Crystal, Symmetry, Theory, Result, measured
neighborite (NaMgF3), -, diffusion Monte Carlo on cohesion (with LDA's fixed nodes), cohesive energy by diffusion Monte Carlo 4.62 eV per atom, -
GdRhAl, #62, r2SCAN, formation energy -0.9 eV per atom, -
cochromite (CoCr2O4), -, r2SCAN+rVV10, net magnetic moment 0.4 μB per atom, saturation moment per atom = 0.0257 μB (spinel)
KNb(BO3)2, #166, r2SCAN, formation energy -2.7 eV per atom, -
Pa3Os2RhP3, #156, PBEsol, net magnetic moment 0.0 μB per atom, -
TlFe3Te3, #176, r2SCAN+rVV10, net magnetic moment 1.0 μB per atom, -
Cs3LiPb4, Cmcm, r2SCAN, density 5.94 g/cm³; cohesive energy 2.27 eV/atom, -
Cs4Au2(CN)Cl, #160, HSE06, calculated least direct gap 3.98 eV, -
Rb2PdS6, #49, r2SCAN+rVV10, net magnetic moment 0.0 μB per atom, -
MnTcO3, #155, r2SCAN+U, lead of the best altermagnetic order over the best other 35.7 meV per magnetic atom; mean altermagnetic splitting 0.038 eV; largest altermagnetic splitting 0.36 eV, -
Cs2Pa(O2)F5, #1, r2SCAN, formation energy -3.2 eV per atom, -
SrZnSbH, #31, HSE06, volume 22 Å³ per atom, -
CuAu3S2, R-3m, r2SCAN+rVV10, density 8.67 g/cm³; energy above competing phases 78 meV/atom; cohesive energy 3.67 eV/atom, -
KCuF4, #140, HSE06+D3, volume 15 Å³ per atom, -
CsTaCl6, P63mc, HSEsol, calculated band gap 4.1 eV, -
BaAl2SiS6, #9, r2SCAN+rVV10, formation energy -1.4 eV per atom, -